{"formula": "monoclinic Ag5ScF8", "sg": "C2/m, monoclinic", "xc": "GGA-PBEsol", "Debye temperature (elastic) [K]": 141.7}
{"formula": "orthorhombic Pd4Sn", "sg": "Cmmm, orthorhombic", "xc": "vdW-DF", "remark": "without LO-TO splitting", "highest optical phonon frequency at Γ [cm^-1]": 184}
{"formula": "NbTaW", "sg": "Imma", "xc": "GGA-PBEsol", "Debye temperature (elastic) [K]": 321.4}
{"formula": "monoclinic InAlBP3", "sg": "Cm, monoclinic", "xc": "HSE", "calculated energy band gap [eV]": 1.29}
{"formula": "tetragonal In4BiSb3", "sg": "I4mm, tetragonal", "xc": "rVV10", "lowest optical-branch frequency at the BZ center (negative for an imaginary mode) [cm^-1]": 28.48}
{"formula": "BaSrTe2", "sg": "R3m", "xc": "PET-MAD-S 1.6 (machine-learned potential)", "cell volume per atom [Å³/atom]": 40.6}
{"formula": "WMo2", "sg": "Cmmm", "xc": "PET-OMAD-S (machine-learned potential)", "cell volume per atom [Å³/atom]": 15.5}
{"formula": "ilmenite-type MnSnO3", "sg": "R-3", "xc": "HSE", "remark": "not the ground state", "net magnetic moment μ [μ_B/atom]": 1.00}